{"formula": "Sn2Se3", "sg": "Pnma", "case": "(001) surface, ending in Se over Sn", "xc": "r2SCAN+rVV10", "calculated surface electronic gap [eV]": 0.35}